First-principles data

crystal  symmetry  case  functional  remark  result
cubic Ru2Mg3  P4132  biaxially strained by -1% in the (001) plane  DFT-PBE  -  DOS within ~0.4 eV of EF 0.520 states/eV per atom; ΔE vs. the undeformed cell 1.820 meV atom⁻¹; mean in-plane stress σ∥ (positive = tensile) -1.686 GPa
Sb  Pm-3m  started as R-3m  r2SCAN+D3(BJ)  doubtful  DOS within ~0.4 eV of EF 0.442 states/eV per atom
orthorhombic InAg2  Pmm2  biaxially strained by +2.4% in the (100) plane  SCAN  -  DOS within ~0.4 eV of EF 0.286 states/eV per atom
Si2CGe  Cm  +2.4% uniaxial strain along [100]  DFT-r2SCAN  -  DOS within ~0.4 eV of EF 0.159 states/eV per atom